Calculated properties

With PET-OMAD-S+D3(BJ) (machine-learned potential), we obtain for In3Al3Sb2As4 (P3m1) (at 4 GPa) an average volume per atom of 25.2 Å³ per atom.